CaY2S4 (Pnma) | r²SCAN | K/G 2.04 | longitudinal wave speed c_L 5.64 km s⁻¹ | v_t 3.07 km s⁻¹ | mean sound speed 3.42 km s⁻¹ | T_Debye 355 K | κ_min 0.79 W/(m·K)
Ag2ZrSn (P4/mmm) | r²SCAN (remark: metallic, and in good metals electrons carry most of the heat) | K/G 2.68 | longitudinal wave speed c_L 4.15 km s⁻¹ | v_t 2.07 km s⁻¹ | mean sound speed 2.32 km s⁻¹ | T_Debye 255 K | κ_min 0.63 W/(m·K)